Simulation summary

Formula & Space group & Case & Theory & Remark & ΔE_sub [eV] \\
\hline
Ga4GeSb2Te & I-42m, tetragonal & tin-for-antimony substitution (SnSb), 1 in every 10 substituted & r2SCAN+rVV10 & doubtful & 0.78 \\
Ga3Al2BAs6 & P1 & Hg substituting for Al (site 1 of 2), 1 in 4 & r2SCAN+rVV10 & - & 2.12 \\
CrB-type tantalum monoboride & - & silver-for-tantalum substitution (AgTa), 1 in every 14 substituted & DFT (r2SCAN) & - & 4.54 \\
nickel tantalate (NiTa2O6) & P4_2/mnm, tetragonal & cadmium-for-nickel substitution (CdNi), 1 in every 4 substituted & hybrid DFT (HSE06) & doubtful: it includes the strain energy of another functional's geometry & 1.17 \\
niobium disulfide (NbS2) & - & arsenic-for-sulfur substitution (AsS) in a sheet, 1 in every 24 substituted & hybrid DFT (HSE06) & doubtful: it includes the strain energy of another functional's geometry & 0.58 \\
CI2Y2 & R-3m, rhombohedral & germanium-for-carbon substitution (GeC), 1 in every 7 substituted & r2SCAN+rVV10 & - & -0.53 \\
AsIn3PSb & P-4m2, tetragonal & magnesium-for-indium substitution (MgIn) (next to 2 As and 2 P), 1 in every 12 substituted & hybrid DFT (HSE06) & doubtful: it includes the strain energy of another functional's geometry & 0.20 \\
zinc germanate (Zn2GeO4) & I4_1/amd, tetragonal & tin-for-germanium substitution (SnGe), 1 in every 4 substituted & DFT (r2SCAN) & - & 0.67 \\